## WCuCsSe4 [I-4, tetragonal]
PBE results
atomic volume: 31.9 Å³ per atom

## Pt2HfTh [Pnma, orthorhombic], ISPIN = 1
r2SCAN results
formation energy from the elements: -1.23 eV atom⁻¹

## strontium metavanadate [Cmc21, orthorhombic]
r2SCAN results
formation energy from the elements: -2.81 eV atom⁻¹

## Eu2SeF2 [P-3m1, trigonal]
PBE results
calculated smallest direct gap: 0.18 eV

## TaHfYO6 [P-1, triclinic]
r2SCAN results
density ρ: 8.46 g/cc
atomisation energy per atom: 7.54 eV atom⁻¹

## CaBaNH [P4/nmm, tetragonal]
r2SCAN results
density ρ: 3.91 g/cc
formation energy with respect to competing phases: 229 meV atom⁻¹
atomisation energy per atom: 3.40 eV atom⁻¹

## PbLiF3 [R-3, rhombohedral]
HSE06 results
calculated smallest direct gap: 5.37 eV

## VRbBr3 [P63/mmc, hexagonal], element: V
PBEsol+U+V (U and V by linear response) results
largest magnetic moment on any atom calculated with PBEsol+U+V: 2.57 Bohr magnetons

## H3OF [Pnma, orthorhombic]
r2SCAN+rVV10 results
density ρ: 1.74 g/cc
formation energy with respect to competing phases: -18 meV atom⁻¹
atomisation energy per atom: 3.51 eV atom⁻¹

## CaCo3C [Pm-3m]
r2SCAN results
density ρ: 6.32 g/cc
formation energy with respect to competing phases: 310 meV atom⁻¹
atomisation energy per atom: 4.56 eV atom⁻¹
total DOS at the Fermi energy: 0.42 per eV per atom

## Nb3Sb2Te5 [I-43m]
HSE06 results
calculated smallest direct gap: 1.50 eV

## Cu2RbO2 [Cmcm, orthorhombic]
r2SCAN results
remark: the magnetic order is undecided
highest magnetic moment on any atom: 0.57 Bohr magnetons
μ_0M_s: 0.00 T
energy by which FM order is favored over the best competing order: 0.0 meV per magnetic atom

## Sc2Fe3Si [P63/mmc]
r2SCAN results
highest magnetic moment on any atom: 2.37 Bohr magnetons
μ_0M_s: 0.00 T
magnitude of the spin polarization at the Fermi level: 0.0 %
energy by which FM order is favored over the best competing order: -53 meV per magnetic atom

## CrFeTlF6 [Imma, orthorhombic]
r2SCAN+U results
atomic volume: 15.2 Å³ per atom

## Pt3Cr [P63/mmc, hexagonal]
r2SCAN results
formation energy from the elements: -0.26 eV atom⁻¹

## LiNbO3-type magnesium titanium trioxide [R3c, rhombohedral]
r2SCAN results
modulus of rigidity: 90 GPa
Young's modulus: 230 GPa